Q: What does HSE06+D3(BJ) give for C2F6S (P21/m)?
A: The calculated electronic band gap is 6.0 eV.

Q: What does HISS give for BaAg2ZnSn (Imm2)?
A: The volume is 25 Å^3/atom.

Q: What does rev-vdW-DF2 give for HfRuBr6 (P-31m)?
A: The c33 is 60.13 GPa, the c44 is 6.59 GPa and the ν (Hill average) is 0.239.

Q: What does MACE-MPA-0 (machine-learned potential) give for RuIn3 (P42/mnm) (-2.4% uniaxial strain along [100])?
A: The strain energy is 4.774 meV per atom and the σ (uniaxial, tension positive) is -2.738 GPa.

Q: What does DFT-r2SCAN give for WGaCl6 (F-43m)?
A: The formation energy per atom is -0.9 eV/atom.

Experimentally, unstrained CuAlTe2 (I-42d) has a band gap of 2.06 eV.
Q: What does WC give for CuAlTe2 (I-42d) (+3% biaxial strain in the (001) plane)?
A: The calculated electronic band gap is 0.9 eV.

Q: What does PET-OMat-S (machine-learned potential) give for NaHoO2 (C2/m) (P2/m order with 50% unlike pairs)?
A: The energy relative to the ordered R-3m structure is -0.622 meV per atom.

Measurements on Ar (solid, Fm-3m) at ambient pressure find a band gap of 13.85 eV (exciton series limit, solidified gas, electron energy loss).
Task: estimate the optB86b-vdW result for Ar (Im-3m) (at a pressure of 2 GPa).
Answer: calculated electronic band gap 9.0 eV

Task: estimate the WC result for AgCuPS4 (I-4).
Answer: volume 21 Å^3/atom

Task: estimate the GW (G0W0 from r2SCAN) result for K2ZrTiO6 (Cm) (ε_[100] = +0.8%, uniaxial).
Answer: calculated electronic band gap 4.4 eV

Q: What does DFT-r2SCAN give for FePt6Ag (I4/mmm)?
A: The magnetization M is 0.0 Bohr magnetons per atom.

Q: What does DFT (LDA) give for HgMoF6 (R-3m) (remark: doubtful: it includes the strain energy of another functional's geometry)?
A: The formation energy per atom is -2.3 eV/atom.

Task: estimate the DFT-r2SCAN result for CaZn2As2 (P4/nmm).
Answer: calculated electronic band gap 0.0 eV

Task: estimate the DFT-r2SCAN result for Ta2WCo5 (Pmmm) (at 8 GPa).
Answer: maximum distance from Co to its first-shell neighbors 2.699 Å and ΔV/V_0 -2.775 %

Task: estimate the DFT (LDA) result for Hf6ZnBi2 (P-62m).
Answer: calculated electronic band gap 0.0 eV

Q: What does N12 give for In3AlGa2P3Sb3 (P31c)?
A: The ΔE relative to the P31m ordered structure (67% unlike pairs) is -0.003 meV per atom.